zincblende GaAs (F4̄3m), As-on-Ga antisite defect adjacent to O substituting for As, defect charge 0, electron spin 1/2, point symmetry close to C_3v; HSE06 (remark: this charge is never the stable one; the cell is far too small for this state); sum of As atomic spin populations 0.45 electrons; sum of Ga atomic spin populations 0.51 electrons; sum of O atomic spin populations 0.04 electrons